First-principles data

| Crystal | Space group | Functional | Electron effective mass [m_0] |
|---|---|---|---|
| Be4ZrN4 | P4/nbm | r2SCAN, without spin-orbit coupling, over all directions | 1.17 |
| YSnF7 | P2_1 | r2SCAN+rVV10, without spin-orbit coupling, over all directions | 0.83 |
| InNb4Te4Se4 | R3m | r2SCAN+rVV10 | 5.84 |
| RbBa3Hf3O8F3 | P4/nmm | r2SCAN+rVV10 | 0.56 |
| Rb2Ge2Se5 | I-42m | r2SCAN+rVV10, without spin-orbit coupling, over all directions | 0.46 |
| SbO(AsO4) | C2/c | r2SCAN+rVV10 | 0.44 |
| Mg2SnSiP4 | I-4 | r2SCAN+rVV10, without spin-orbit coupling, over all directions | 0.51 |
| Mg4Zn3O7 | C2/m | HSE06 with spin-orbit coupling where it matters, over all directions | 0.32 |